DFT results

compound & system & functional & remark & core-level Ir 4f7/2 binding energy (from the Fermi level, calibrated to one measured line) [eV] & core-level Ir 4f7/2 binding-energy shift (relative to the substrate's own line) [eV] \\
\hline
Ir(111)-(2×2) with 0.25 ML of O in fcc sites & surface Ir atom (bonded to 9 Ir, and to Ir of the adsorbate; 1.2 Å below the adsorbate-free surface's top heavy atom; one of 3 alike) beside intact adsorbed (1,3-cyclohexadiene)(methylcyclopentadienyl)iridium, adsorption density 0.98 nm⁻² & PBEsol ΔSCF on r2SCAN+rVV10 geometries & its lab check passed, but had no case like this; partly dissociated, with a bond stretched by over 18%; a bond of the surface opens & 60.53 & -0.28 \\